Relaxed structures from a DFT study of an O vacancy near the interface of SiO2 on the polar faces of 4H-SiC

They can include metastable forms and reference structures, such as a clean host or a free molecule. Learned potentials proposed many of the starting structures, and made any amorphous part.

A reaction's end (C91H9O62Si120, net moment 1 μB), relaxed in r2SCAN:
282
Lattice="11.0972 0 0 -0.4268 11.089 0 -0.8096 0.6209 25.9901" pbc="T T T"
C 4.05 4.629 0.494
C 4.928 1.63 0.642
C 3.163 7.623 0.618
C 7.954 1.037 0.732
C 0.963 5.298 0.719
C 6.149 6.858 0.688
C 8.268 9.025 0.69
C 2.311 10.56 0.749
C 10.843 0.112 0.752
C 1.879 2.38 0.752
C 10.006 3.049 0.776
C 7.027 3.888 0.767
C 9.177 6.066 0.808
C 0.178 8.288 0.793
C 5.297 9.814 0.775
Si 3.62 2.894 1.227
Si 2.746 5.85 1.161
Si 6.59 2.173 1.342
Si 5.73 5.126 1.282
Si 7.846 7.319 1.342
Si 4.871 8.082 1.323
Si 1.89 8.818 1.334
Si 7.028 10.319 1.264
Si 1.453 0.66 1.371
Si 0.599 3.576 1.376
Si 8.731 4.316 1.382
Si -0.231 6.585 1.427
Si 9.977 9.499 1.366
Si 4.028 11.04 1.355
Si 9.627 1.363 1.488
C 2.749 5.844 3.118
C 6.593 2.152 3.23
C 3.619 2.898 3.157
C 5.726 5.112 3.186
C 7.873 7.32 3.226
C 4.876 8.072 3.209
C 1.904 8.806 3.224
C 9.998 9.522 3.25
C 7.032 10.312 3.185
C 4.033 11.036 3.236
C 1.467 0.669 3.253
C 9.601 1.389 3.324
C 0.617 3.609 3.256
C 8.734 4.357 3.256
C -0.222 6.573 3.281
Si 5.309 3.388 3.837
Si 2.34 4.127 3.815
Si 7.437 5.596 3.847
Si 4.448 6.342 3.817
Si 1.497 7.074 3.845
Si 6.59 8.572 3.831
Si 6.17 0.43 3.856
Si 3.184 1.179 3.852
Si 0.21 1.896 3.915
Si 8.298 2.634 3.885
Si 10.445 4.845 3.885
Si 9.581 7.806 3.881
Si 3.606 9.308 3.859
Si 0.618 10.027 3.874
Si 8.725 10.752 3.893
C 5.317 3.385 5.74
C 2.347 4.129 5.729
C 7.445 5.6 5.741
C 4.458 6.348 5.724
C 1.498 7.078 5.743
C 6.593 8.57 5.732
C 6.174 0.421 5.751
C 3.188 1.177 5.756
C 0.205 1.9 5.791
C 8.301 2.636 5.767
C 10.447 4.854 5.765
C 9.588 7.812 5.765
C 3.611 9.308 5.756
C 0.625 10.034 5.771
C 8.728 10.759 5.775
Si 1.487 0.672 6.403
Si 9.583 1.399 6.386
Si 6.59 2.143 6.377
Si 3.618 2.897 6.385
Si 0.644 3.633 6.379
Si 8.732 4.366 6.37
Si 5.734 5.116 6.359
Si 2.767 5.849 6.379
Si -0.212 6.584 6.369
Si 7.869 7.333 6.361
Si 4.889 8.072 6.37
Si 1.912 8.804 6.388
Si 10.014 9.536 6.398
Si 7.019 10.283 6.395
Si 4.042 11.031 6.39
C 8.739 4.367 8.248
C 5.735 5.121 8.244
C -0.204 6.592 8.246
C 7.87 7.343 8.239
C 1.49 0.678 8.295
C 9.586 1.399 8.259
C 6.59 2.136 8.263
C 3.623 2.894 8.286
C 0.653 3.636 8.258
C 2.768 5.851 8.279
C 4.895 8.075 8.268
C 1.916 8.808 8.281
C 10.02 9.545 8.284
C 7.023 10.289 8.289
C 4.045 11.03 8.289
Si 7.002 3.869 8.841
Si 9.172 6.125 8.829
Si 7.884 0.927 8.921
Si 4.892 1.661 8.946
Si 1.92 2.411 8.928
Si 10.047 3.115 8.853
Si 4.043 4.617 8.921
Si 1.062 5.356 8.91
Si 6.173 6.841 8.891
Si 3.198 7.576 8.919
Si 0.208 8.312 8.905
Si 8.305 9.057 8.909
Si 5.319 9.796 8.93
Si 2.346 10.533 8.924
Si -0.653 11.276 8.914
C 10.061 3.106 10.715
C 6.997 3.864 10.692
C 9.175 6.133 10.678
C 7.891 0.936 10.835
C 1.922 2.422 10.835
C 4.05 4.621 10.831
C 1.063 5.355 10.818
C 6.178 6.843 10.79
C 3.205 7.58 10.825
C 0.208 8.31 10.797
C 8.308 9.06 10.808
C 5.325 9.799 10.841
C 2.351 10.539 10.818
C -0.652 11.286 10.808
C 4.894 1.664 10.88
Si 8.745 4.368 11.11
Si 1.492 0.688 11.421
Si 5.783 5.106 11.399
Si -0.243 6.574 11.401
Si 7.894 7.312 11.395
Si 1.913 8.814 11.429
Si 10.028 9.556 11.408
Si 9.601 1.437 11.464
Si 6.621 2.182 11.46
Si 3.614 2.914 11.514
Si 0.615 3.634 11.458
Si 2.775 5.856 11.458
Si 4.914 8.072 11.471
Si 7.035 10.296 11.461
Si 4.047 11.016 11.51
C 8.754 4.357 12.834
C 1.503 0.69 13.273
C 5.828 5.099 13.282
C -0.267 6.547 13.303
C 7.915 7.286 13.291
C 1.899 8.815 13.304
C 10.034 9.57 13.282
C 9.603 1.463 13.448
C 6.641 2.205 13.385
C 0.576 3.639 13.401
C 2.793 5.873 13.362
C 4.933 8.068 13.415
C 7.04 10.299 13.361
C 3.598 2.937 13.488
C 4.061 11.004 13.459
Si 7.652 5.454 13.813
Si 8.379 2.898 13.894
Si 10.213 4.806 13.86
Si 4.56 6.312 13.929
Si 1.436 7.09 13.904
Si 9.613 7.824 13.853
Si 0.638 10.062 13.9
Si 8.754 10.786 13.95
Si 6.219 0.476 14.024
Si 3.181 1.16 13.999
Si 0.251 1.89 14.004
Si 5.368 3.433 13.98
Si 2.248 4.211 14.045
Si 6.674 8.538 13.971
Si 3.577 9.232 14.05
C 8.738 4.426 15.16
H 1.271 7.169 15.349
O 9.553 7.939 15.488
O 0.673 10.229 15.546
O 2.978 1.019 15.631
O 0.475 1.688 15.639
O 5.552 3.65 15.618
O 4.767 6.171 15.563
O 6.996 8.563 15.608
O 8.762 10.509 15.603
O 6.272 0.629 15.65
O 1.95 4.51 15.65
O 3.345 8.945 15.662
Si 8.494 8.977 16.149
Si 1.524 0.571 16.237
H 8.733 4.455 16.246
Si 5.151 4.926 16.536
H 9.424 0.835 16.808
Si 2.362 5.139 17.092
O 2.438 6.753 17.103
Si 3.088 8.242 17.116
Si 6.3 0.853 17.261
O 9.437 1.649 17.333
O 3.832 4.535 17.385
O 4.881 1.516 17.745
O 6.182 5.323 17.707
O 8.748 8.905 17.719
O 4.547 8.163 17.793
O 6.045 10.413 17.849
O 1.171 11.492 17.842
O 2.102 9.11 18.059
Si 8.148 2.028 18.235
O 1.461 4.604 18.323
O 8.369 3.642 18.494
O 8.82 6.365 18.619
Si 5.564 9.079 18.638
Si 8.36 7.895 18.928
Si 1.449 10.3 18.937
O 6.761 8.084 19.076
H -0.442 1.058 19.216
Si 4.487 2.229 19.15
O 2.916 2.575 19.234
Si 5.758 5.079 19.296
Si 8.525 4.971 19.426
O 5.372 3.521 19.467
Si 1.828 3.691 19.623
O 0.039 9.919 19.623
O 8.084 1.301 19.699
H 4.703 5.977 19.753
O 4.814 9.568 19.969
O 0.474 2.974 20.135
O 7.11 5.259 20.169
O 2.451 10.656 20.181
O 4.899 1.168 20.29
O 9.095 8.414 20.259
O 9.671 4.743 20.534
Si 4.006 10.763 20.671
Si 10.065 9.59 20.791
O 2.387 4.598 20.874
Si 8.613 1.061 21.202
Si -0.6 3.533 21.223
O 9.156 10.847 21.257
O 9.486 2.359 21.652
O 1.029 6.658 21.746
O -0.233 8.999 22.071
O 7.306 0.875 22.166
Si 1.587 5.189 22.161
O 4.466 10.656 22.221
O 0.308 4.186 22.426
Si 0.192 7.611 22.753
Si 5.591 11.494 23.051
O 9.956 6.781 23.198
O 2.463 5.417 23.508
O 5.211 1.551 23.825
O 1.152 7.889 24.034
O 8.808 4.46 24.096
O 4.14 3.695 24.23
O 9.752 2.038 24.301
O 5.031 6 24.284
O 3.932 8.206 24.261
O 6.672 8.233 24.272
O 2.359 10.115 24.321
O 8.695 10.381 24.324
O 6.141 10.631 24.29
O -0.012 11.249 24.323
O 2.615 1.589 24.362
Si 9.576 5.87 24.469
Si 3.649 5.159 24.593
Si 4.076 2.198 24.747
Si 5.305 7.512 24.808
Si 2.433 8.563 24.758
Si 7.306 9.664 24.825
Si 1.486 11.325 24.896
Si 9.619 11.632 24.875
Si 8.785 3.12 25.039
O 7.437 2.134 25.322
O -0.106 5.655 25.28
O 8.544 6.767 25.35
H 0.989 3.013 25.647
H 6.247 4.495 25.662
H -0.651 8.862 25.688
H 4.457 10.447 25.673

A reaction's end (C91H9O62Si120, net moment 1 μB), relaxed in r2SCAN:
282
Lattice="11.0972 0 0 -0.4268 11.089 0 -0.8096 0.6209 25.9901" pbc="T T T"
C 4.073 4.643 0.501
C 4.947 1.641 0.626
C 3.176 7.632 0.618
C 10.861 0.121 0.748
C 7.97 1.05 0.726
C 1.896 2.39 0.746
C 0.978 5.31 0.719
C 6.165 6.872 0.692
C 8.281 9.041 0.681
C 2.327 10.568 0.744
C 10.022 3.06 0.773
C 7.041 3.898 0.77
C 9.188 6.076 0.806
C 0.189 8.297 0.792
C 5.315 9.823 0.764
Si 3.637 2.903 1.22
Si 2.761 5.86 1.163
Si 6.605 2.183 1.339
Si 5.748 5.138 1.289
Si 7.86 7.333 1.339
Si 4.884 8.093 1.322
Si 1.902 8.826 1.332
Si 7.041 10.33 1.26
Si 4.044 11.05 1.345
Si 1.468 0.668 1.367
Si 0.614 3.586 1.372
Si 8.745 4.325 1.382
Si -0.219 6.593 1.426
Si 9.989 9.509 1.362
Si 9.642 1.372 1.483
C 2.756 5.848 3.118
C 1.474 0.673 3.249
C 6.6 2.156 3.226
C 3.627 2.902 3.151
C 5.734 5.117 3.189
C 7.881 7.327 3.224
C 4.883 8.078 3.207
C 1.91 8.811 3.222
C 10.004 9.527 3.246
C 7.039 10.317 3.181
C 4.041 11.041 3.227
C 9.608 1.393 3.319
C 0.625 3.614 3.252
C 8.742 4.361 3.255
C -0.217 6.577 3.28
Si 3.191 1.182 3.847
Si 5.315 3.391 3.835
Si 2.347 4.129 3.813
Si 7.444 5.6 3.847
Si 4.453 6.346 3.816
Si 1.501 7.077 3.843
Si 6.596 8.576 3.828
Si 6.176 0.434 3.852
Si 0.216 1.9 3.912
Si 8.304 2.637 3.882
Si 10.451 4.848 3.884
Si 9.586 7.81 3.88
Si 3.611 9.312 3.856
Si 0.623 10.031 3.871
Si 8.731 10.756 3.889
C 6.172 0.419 5.747
C 5.316 3.383 5.737
C 2.347 4.127 5.727
C 7.445 5.599 5.739
C 4.456 6.346 5.722
C 1.496 7.076 5.741
C 6.592 8.568 5.73
C 3.187 1.175 5.752
C 0.204 1.899 5.788
C 8.3 2.634 5.764
C 10.446 4.852 5.764
C 9.587 7.81 5.764
C 3.61 9.307 5.753
C 0.624 10.032 5.767
C 8.727 10.757 5.771
Si 1.484 0.67 6.399
Si 9.581 1.397 6.383
Si 6.588 2.14 6.374
Si 3.616 2.894 6.383
Si 0.643 3.631 6.377
Si 8.73 4.363 6.369
Si 5.732 5.113 6.357
Si 2.765 5.846 6.378
Si -0.214 6.581 6.368
Si 7.867 7.33 6.359
Si 4.886 8.07 6.368
Si 1.91 8.801 6.386
Si 10.013 9.534 6.395
Si 7.017 10.28 6.391
Si 4.039 11.028 6.386
C 8.731 4.359 8.247
C 5.726 5.113 8.242
C -0.212 6.584 8.246
C 7.862 7.334 8.236
C 1.48 0.671 8.291
C 9.577 1.393 8.256
C 6.581 2.128 8.258
C 3.614 2.886 8.284
C 0.645 3.63 8.257
C 2.759 5.843 8.278
C 4.886 8.066 8.265
C 1.907 8.799 8.278
C 10.012 9.537 8.28
C 7.014 10.282 8.285
C 4.035 11.022 8.285
Si 6.991 3.859 8.839
Si 9.162 6.115 8.828
Si 7.874 0.92 8.917
Si 4.883 1.652 8.942
Si 1.909 2.402 8.926
Si 10.039 3.108 8.852
Si 4.033 4.609 8.919
Si 1.052 5.348 8.912
Si 6.163 6.832 8.89
Si 3.187 7.567 8.919
Si 0.198 8.303 8.904
Si 8.296 9.048 8.904
Si 5.308 9.786 8.924
Si 2.332 10.524 8.92
Si -0.664 11.268 8.91
C 10.048 3.095 10.714
C 6.98 3.848 10.691
C 9.158 6.119 10.677
C 7.875 0.922 10.829
C 1.904 2.408 10.833
C 4.034 4.607 10.828
C 1.047 5.342 10.824
C 6.162 6.828 10.789
C 3.188 7.565 10.828
C 0.192 8.296 10.797
C 8.293 9.045 10.8
C 5.306 9.782 10.832
C 2.326 10.523 10.811
C -0.672 11.274 10.804
C 4.878 1.647 10.874
Si 8.728 4.353 11.109
Si 1.468 0.674 11.418
Si 5.766 5.09 11.398
Si -0.263 6.561 11.404
Si 7.879 7.299 11.393
Si 1.895 8.799 11.432
Si 10.01 9.542 11.405
Si 7.017 10.279 11.447
Si 9.582 1.426 11.461
Si 6.603 2.163 11.462
Si 3.597 2.897 11.507
Si 0.599 3.62 11.464
Si 2.759 5.84 11.465
Si 4.896 8.057 11.471
Si 4.02 10.995 11.496
C 8.73 4.335 12.831
C 1.469 0.673 13.273
C 5.807 5.075 13.281
C -0.295 6.533 13.305
C 7.894 7.27 13.289
C 1.874 8.793 13.311
C 10.01 9.554 13.28
C 7.016 10.276 13.338
C 9.575 1.451 13.442
C 6.615 2.174 13.396
C 0.556 3.623 13.418
C 2.774 5.85 13.375
C 4.91 8.047 13.415
C 4.017 10.973 13.429
C 3.575 2.912 13.467
Si 7.629 5.437 13.807
Si 8.35 2.884 13.906
Si 10.184 4.792 13.862
Si 4.546 6.29 13.938
Si 1.411 7.067 13.906
Si 9.587 7.81 13.861
Si 0.613 10.044 13.902
Si 8.724 10.774 13.928
Si 6.169 0.428 13.992
Si 3.153 1.14 13.977
Si 0.216 1.871 14.012
Si 5.338 3.405 13.974
Si 6.651 8.52 13.962
Si 2.239 4.181 14.055
Si 3.552 9.202 14.062
C 8.705 4.423 15.154
H 1.236 7.139 15.349
O 9.521 7.944 15.499
O 0.657 10.209 15.55
O 6.108 0.443 15.611
O 2.936 1.02 15.606
O 5.484 3.61 15.609
O 4.777 6.154 15.57
O 6.968 8.554 15.599
O 8.727 10.513 15.582
O 0.407 1.654 15.661
O 1.998 4.43 15.681
O 3.338 8.887 15.685
Si 8.455 8.988 16.144
Si 1.501 0.557 16.231
H 8.688 4.45 16.238
Si 5.174 4.903 16.535
H 8.979 0.938 16.557
O 8.642 1.78 16.912
Si 2.374 5.088 17.122
O 2.327 6.703 17.096
Si 3.025 8.172 17.128
Si 6.121 0.649 17.222
O 3.876 4.586 17.448
O 6.305 5.229 17.64
O 4.72 1.388 17.698
O 8.685 8.982 17.72
O 5.838 10.214 17.813
O 1.182 11.501 17.839
O 4.44 7.965 17.875
O 2.063 9.09 18.058
Si 9.18 2.2 18.388
O 1.5 4.518 18.363
H -0.53 1.767 18.507
O 9.03 3.824 18.468
O 8.991 6.525 18.729
Si 5.47 8.904 18.677
Si 1.458 10.309 18.935
Si 8.353 7.998 18.963
Si 4.546 2.146 19.125
O 6.74 7.977 19.062
Si 5.959 4.93 19.235
O 5.539 3.378 19.347
O 3.013 2.586 19.379
Si 8.828 5.085 19.468
O 8.329 1.505 19.622
O 0.03 10.009 19.63
Si 1.907 3.699 19.716
H 4.936 5.814 19.782
O 4.783 9.409 20.041
O 7.332 5.081 20.078
O 5.012 1.053 20.215
O 2.483 10.641 20.168
O 0.565 2.995 20.296
O 8.975 8.65 20.291
O 9.887 4.932 20.675
Si 4.044 10.694 20.664
Si 10.064 9.72 20.816
O 2.445 4.686 20.913
Si 8.675 1.221 21.189
O 9.269 11.047 21.293
Si -0.497 3.641 21.354
O 9.487 2.537 21.713
O 1.054 6.73 21.765
O 7.321 0.965 22.073
O -0.255 9.047 22.066
Si 1.661 5.288 22.206
O 4.512 10.67 22.217
O 0.426 4.254 22.56
Si 0.183 7.666 22.759
Si 5.635 11.553 23.005
O 9.957 6.819 23.2
O 2.546 5.566 23.53
O 5.241 1.604 23.781
O 1.127 7.952 24.049
O 8.842 4.472 24.089
O 4.102 3.717 24.207
O 6.212 10.703 24.241
O 2.645 1.588 24.348
O 9.769 2.042 24.302
O 5.103 5.998 24.312
O 3.935 8.179 24.261
O 6.672 8.276 24.267
O 2.404 10.125 24.327
O 8.737 10.376 24.322
O 0.017 11.259 24.317
Si 9.591 5.892 24.466
Si 3.696 5.194 24.612
Si 4.097 2.216 24.724
Si 5.328 7.526 24.814
Si 2.444 8.569 24.76
Si 7.327 9.696 24.813
Si 1.516 11.33 24.892
Si 9.648 11.637 24.872
Si 8.805 3.133 25.036
O 7.45 2.157 25.316
O -0.091 5.684 25.278
O 8.541 6.771 25.346
H 1.003 3.021 25.641
H 6.264 4.509 25.666
H -0.639 8.869 25.687
H 4.475 10.454 25.66

A reaction's end (C91H9O62Si120, net moment 1 μB), relaxed in r2SCAN:
282
Lattice="11.0972 0 0 -0.4268 11.089 0 -0.8096 0.6209 25.9901" pbc="T T T"
C 4.047 4.631 0.491
C 4.923 1.631 0.647
C 3.16 7.624 0.615
C 7.951 1.038 0.732
C 0.962 5.298 0.719
C 6.147 6.859 0.688
C 8.266 9.026 0.691
C 10.84 0.113 0.753
C 1.876 2.381 0.754
C 10.004 3.05 0.777
C 7.024 3.889 0.767
C 9.176 6.067 0.805
C 0.176 8.289 0.793
C 5.294 9.815 0.777
C 2.308 10.56 0.75
Si 3.617 2.897 1.228
Si 2.745 5.852 1.16
Si 6.588 2.174 1.342
Si 5.727 5.127 1.28
Si 7.844 7.319 1.341
Si 4.868 8.084 1.322
Si 1.888 8.819 1.334
Si 7.025 10.319 1.264
Si 1.45 0.661 1.372
Si 0.596 3.578 1.377
Si 8.729 4.317 1.38
Si -0.233 6.585 1.426
Si 9.974 9.5 1.367
Si 4.025 11.041 1.358
Si 9.624 1.364 1.489
C 2.747 5.845 3.118
C 6.59 2.154 3.23
C 3.616 2.9 3.158
C 5.723 5.113 3.185
C 7.871 7.321 3.225
C 4.874 8.074 3.209
C 1.902 8.807 3.225
C 7.03 10.313 3.186
C 4.03 11.038 3.237
C 1.464 0.67 3.254
C 9.598 1.39 3.325
C 0.615 3.611 3.257
C 8.732 4.359 3.255
C -0.224 6.574 3.281
C 9.996 9.524 3.251
Si 5.306 3.39 3.837
Si 2.337 4.129 3.816
Si 7.434 5.597 3.846
Si 4.445 6.344 3.817
Si 1.494 7.075 3.845
Si 6.588 8.573 3.83
Si 6.168 0.432 3.856
Si 3.181 1.181 3.852
Si 0.207 1.898 3.916
Si 8.295 2.635 3.885
Si 10.442 4.847 3.885
Si 9.579 7.807 3.881
Si 3.604 9.309 3.86
Si 0.616 10.029 3.874
Si 8.723 10.753 3.893
C 5.314 3.387 5.74
C 2.345 4.132 5.73
C 7.443 5.602 5.741
C 4.455 6.35 5.724
C 1.495 7.08 5.744
C 6.591 8.572 5.732
C 6.171 0.423 5.751
C 3.186 1.179 5.758
C 0.203 1.902 5.792
C 8.298 2.638 5.767
C 10.444 4.856 5.765
C 9.586 7.813 5.765
C 3.609 9.31 5.757
C 0.623 10.035 5.771
C 8.725 10.761 5.776
Si 1.484 0.674 6.404
Si 9.581 1.402 6.385
Si 6.587 2.145 6.377
Si 3.615 2.9 6.385
Si 0.642 3.635 6.379
Si 8.73 4.368 6.37
Si 5.731 5.119 6.358
Si 2.765 5.851 6.38
Si -0.214 6.585 6.368
Si 7.866 7.334 6.36
Si 4.887 8.075 6.37
Si 1.91 8.806 6.389
Si 10.012 9.538 6.397
Si 7.016 10.284 6.395
Si 4.039 11.033 6.39
C 8.737 4.37 8.248
C 5.732 5.124 8.244
C -0.206 6.594 8.246
C 7.868 7.345 8.238
C 1.488 0.68 8.297
C 9.583 1.402 8.259
C 6.587 2.139 8.263
C 3.62 2.897 8.287
C 0.651 3.639 8.259
C 2.766 5.853 8.28
C 4.893 8.078 8.269
C 1.915 8.811 8.284
C 10.017 9.547 8.284
C 7.019 10.291 8.289
C 4.042 11.033 8.291
Si 6.999 3.872 8.839
Si 9.169 6.128 8.828
Si 7.881 0.929 8.919
Si 4.889 1.663 8.946
Si 1.918 2.413 8.929
Si 10.045 3.119 8.852
Si 4.041 4.621 8.921
Si 1.06 5.359 8.911
Si 6.17 6.844 8.892
Si 3.196 7.578 8.921
Si 0.206 8.314 8.904
Si 8.303 9.059 8.908
Si 5.315 9.798 8.932
Si 2.343 10.537 8.928
Si -0.656 11.278 8.912
C 10.059 3.11 10.714
C 6.995 3.868 10.691
C 9.173 6.137 10.678
C 7.887 0.938 10.831
C 1.919 2.425 10.837
C 4.048 4.624 10.831
C 1.062 5.357 10.822
C 6.175 6.847 10.79
C 3.204 7.583 10.828
C 0.206 8.312 10.795
C 8.305 9.063 10.805
C 5.32 9.802 10.844
C 2.348 10.543 10.825
C -0.654 11.29 10.806
C 4.891 1.666 10.881
Si 8.742 4.372 11.107
Si 1.487 0.693 11.424
Si 5.781 5.111 11.398
Si -0.245 6.577 11.402
Si 7.892 7.316 11.395
Si 1.91 8.815 11.43
Si 10.026 9.558 11.403
Si 9.597 1.44 11.457
Si 6.618 2.184 11.455
Si 3.612 2.917 11.514
Si 0.613 3.636 11.459
Si 2.774 5.859 11.462
Si 4.912 8.075 11.477
Si 7.031 10.298 11.458
Si 4.044 11.019 11.518
C 8.753 4.362 12.832
C 1.496 0.697 13.283
C 5.828 5.104 13.281
C -0.268 6.55 13.303
C 7.914 7.29 13.292
C 1.895 8.816 13.304
C 10.034 9.573 13.272
C 9.595 1.466 13.437
C 6.638 2.209 13.378
C 0.574 3.64 13.41
C 2.794 5.876 13.369
C 4.932 8.071 13.423
C 7.037 10.301 13.352
C 3.598 2.941 13.484
C 4.057 11.01 13.479
Si 7.649 5.459 13.809
Si 8.371 2.9 13.881
Si 10.211 4.812 13.859
Si 4.563 6.315 13.941
Si 1.434 7.091 13.909
Si 9.612 7.829 13.852
Si 0.634 10.062 13.896
Si 8.75 10.787 13.945
Si 6.227 0.479 14.027
Si 3.175 1.173 14.003
Si 0.234 1.891 14
Si 5.369 3.438 13.976
Si 2.252 4.213 14.047
Si 6.676 8.544 13.979
Si 3.57 9.23 14.059
C 8.737 4.426 15.158
H 1.269 7.162 15.357
O 9.557 7.948 15.483
O 0.679 10.229 15.541
O 6.323 0.639 15.649
O 2.938 1.073 15.636
O 5.563 3.653 15.608
O 4.785 6.168 15.573
O 7.005 8.574 15.613
O 8.764 10.518 15.578
O 0.405 1.674 15.665
O 1.966 4.495 15.657
O 3.316 8.924 15.664
Si 8.51 9.007 16.144
Si 1.505 0.565 16.243
H 8.722 4.467 16.243
Si 5.17 4.918 16.545
H 10.184 1.705 16.966
Si 2.381 5.121 17.101
O 2.461 6.733 17.117
Si 3.067 8.244 17.134
Si 6.463 0.88 17.252
O 3.853 4.526 17.396
H 3.64 10.793 17.429
O 6.208 5.299 17.715
O 8.784 8.92 17.708
O 9.749 1.44 17.788
O 5.108 1.672 17.751
O 4.533 8.218 17.802
O 1.167 11.492 17.842
O 6.129 10.44 17.863
O 2.012 9.052 18.066
Si 8.323 2.007 18.276
O 1.472 4.557 18.315
O 8.437 3.652 18.43
O 8.881 6.378 18.588
Si 5.602 9.101 18.624
Si 8.391 7.901 18.901
Si 1.444 10.298 18.938
O 6.784 8.065 19.02
Si 4.57 2.274 19.163
O 2.98 2.558 19.197
Si 5.818 5.116 19.322
Si 8.602 4.973 19.38
Si 1.866 3.643 19.612
O 5.363 3.593 19.588
O 0.031 10.001 19.65
O 8.055 1.359 19.748
H 4.807 6.069 19.769
O 4.893 9.58 19.982
O 0.531 2.89 20.137
O 7.203 5.261 20.151
O 9.102 8.427 20.244
O 2.492 10.629 20.151
O 4.937 1.163 20.265
O 9.762 4.713 20.467
Si 4.041 10.762 20.652
Si 10.059 9.608 20.793
O 2.404 4.581 20.851
Si 8.61 1.079 21.234
Si -0.548 3.5 21.198
O 9.143 10.86 21.258
O 9.514 2.362 21.662
O 1.039 6.653 21.731
Si 1.607 5.184 22.138
O -0.238 8.993 22.064
O 7.312 0.898 22.204
O 4.469 10.671 22.214
O 0.34 4.17 22.406
Si 0.198 7.604 22.739
Si 5.587 11.498 23.063
O 9.967 6.769 23.189
O 2.479 5.419 23.488
O 5.204 1.545 23.844
O 1.158 7.887 24.021
O 8.81 4.46 24.097
O 4.14 3.694 24.233
O 9.752 2.038 24.304
O 5.034 6 24.284
O 3.934 8.208 24.26
O 6.676 8.228 24.274
O 2.358 10.116 24.322
O 8.689 10.383 24.324
O 6.131 10.621 24.295
O -0.016 11.244 24.325
O 2.607 1.592 24.367
Si 9.582 5.869 24.466
Si 3.65 5.16 24.588
Si 4.067 2.199 24.755
Si 5.306 7.513 24.808
Si 2.432 8.562 24.753
Si 7.304 9.662 24.827
Si 1.483 11.325 24.897
Si 9.616 11.632 24.877
Si 8.785 3.121 25.04
O 7.437 2.134 25.322
O -0.101 5.653 25.28
O 8.554 6.771 25.347
H 0.986 3.014 25.649
H 6.244 4.494 25.662
H -0.653 8.864 25.688
H 4.453 10.449 25.674
